Task: estimate the r²SCAN ΔSCF on r²SCAN+rVV10 geometries result for a surface Co atom (bonded to 9 Co, and to O and C of the adsorbate; 0.1 Å above the adsorbate-free surface's top heavy atom; one of 3 alike) beside intact adsorbed W(CO)6 on clean Co(0001) (θ = 1.19 nm⁻²) (remark: its lab check passed, but had no case like this; at best metastable, as a reacted form is lower; about the mean of a spin-split line).
Answer: Co 2p3/2 chemical shift referenced to the substrate's own Co 2p3/2 line -0.13 eV, initial-state contribution to the Co 2p3/2 core-level shift relative to the substrate peak -0.15 eV and relaxation contribution to the Co 2p3/2 chemical shift with respect to the substrate peak 0.02 eV